DFT results

r2SCANh predicts that Cu2HgSiS4 in Pmn21 has a magnetization M of 0.00 μB per atom. r2SCAN+rVV10 gives tetragonal PtSe in P4<sub>2</sub>/m, #84 a magnetization M of 0.00 μB per atom. r2SCAN+rVV10 predicts that triclinic CuC<sub>3</sub>H<sub>6</sub>S<sub>3</sub>I in P-1, #2 has a magnetization M of 0.00 μB per atom. r2SCAN+rVV10 gives trigonal CdBi<sub>4</sub>Se<sub>7</sub> in P-3m1, #164 a magnetization M of 0.00 μB per atom. r2SCAN+rVV10 gives wolframite-type nickel tungstate a magnetization M of 0.00 μB per atom. r2SCAN meta-GGA gives tetragonal NbHfC<sub>2</sub> in P4/mmm, #123 a magnetization M of 0.00 μB per atom. r2SCAN meta-GGA gives monoclinic TiCuTe<sub>2</sub> in P2<sub>1</sub>/m, #11 a magnetization M of 0.25 μB per atom. r2SCAN meta-GGA gives tetragonal PtTi<sub>2</sub> in I4/mmm, #139 a magnetization M of 0.00 μB per atom. r2SCAN meta-GGA gives triclinic WTa<sub>3</sub>Bi<sub>12</sub>O<sub>28</sub> in P1, #1 a magnetization M of 0.00 μB per atom. r2SCAN meta-GGA gives Zr2PbN in P63/mmc a magnetization M of 0.00 μB per atom. r2SCAN+rVV10 gives orthorhombic HoTe<sub>3</sub> (holmium tritelluride) in Cmcm, #63 (remark: 4f moments left out) a magnetization M of 0.00 μB per atom. r2SCAN meta-GGA predicts that GaAlP2 in P-4m2 has a magnetization M of 0.00 μB per atom. r2SCAN+rVV10 predicts that trigonal Sr<sub>2</sub>BaO<sub>3</sub> in P-3m1, #164 has a magnetization M of 0.00 μB per atom. HSE06 hybrid DFT gives alpha-strontium germanate a magnetization M of 0.00 μB per atom. r2SCAN meta-GGA predicts that monoclinic Ag<sub>4</sub>Ba in C2/m, #12 has a magnetization M of 0.00 μB per atom. r2SCAN meta-GGA predicts that orthorhombic Al<sub>2</sub>Mo<sub>3</sub>O<sub>12</sub> (aluminum molybdate) in Pbcn, #60 has a magnetization M of 0.00 μB per atom. r2SCAN+rVV10 gives cubic CdTe<sub>2</sub> in Pa-3, #205 a magnetization M of 0.00 μB per atom. r2SCAN meta-GGA gives monoclinic ordered Hf<sub>0.5</sub>Zr<sub>0.5</sub>O<sub>2</sub> in P2<sub>1</sub>/c, #14 a magnetization M of 0.00 μB per atom. r2SCAN+rVV10 predicts that Ga11WSe30 in P1 (remark: the magnetic order is undecided) has a magnetization M of 0.02 μB per atom. r2SCAN meta-GGA gives Mo16Ni31Os in Fmm2 a magnetization M of 0.00 μB per atom. r2SCAN meta-GGA gives tetragonal ZnBe<sub>2</sub>Rh<sub>2</sub> in P4/mbm, #127 a magnetization M of 0.00 μB per atom. r2SCAN meta-GGA gives monoclinic Zr<sub>8</sub>N<sub>7</sub> in C2/m, #12 a magnetization M of 0.00 μB per atom. r2SCAN meta-GGA predicts that m-lanthanum niobate has a magnetization M of 0.00 μB per atom. r2SCANh predicts that monoclinic Cd<sub>2</sub>Ge<sub>2</sub>Sb<sub>3</sub>P in C2, #5 has a magnetization M of 0.00 μB per atom. r2SCAN+rVV10 gives Sb2Te3 in P-3m1 a magnetization M of 0.00 μB per atom. r2SCAN meta-GGA gives Pr2Co15Al2 in R-3m (remark: 4f moments left out) a magnetization M of 1.24 μB per atom. r2SCAN meta-GGA predicts that monoclinic VAgOF<sub>4</sub> in P2<sub>1</sub>/c, #14 has a magnetization M of 0.00 μB per atom. r2SCAN meta-GGA predicts that Mn3Ni in Pmm2 (remark: the magnetic order is undecided) has a magnetization M of 0.00 μB per atom. r2SCAN meta-GGA predicts that orthorhombic Zn<sub>5</sub>MnZr<sub>6</sub> in Immm, #71 has a magnetization M of 0.00 μB per atom. r2SCAN meta-GGA predicts that rhombohedral chromium(III) selenide has a magnetization M of 1.20 μB per atom. r2SCAN+rVV10 gives orthorhombic ordered Sn<sub>0.5</sub>Ge<sub>0.5</sub>Se in Pmc2<sub>1</sub>, #26 a magnetization M of 0.00 μB per atom. r2SCAN+rVV10 predicts that tetragonal SnCd<sub>2</sub>Pr in P4/mmm, #123 (remark: 4f moments left out) has a magnetization M of 0.00 μB per atom.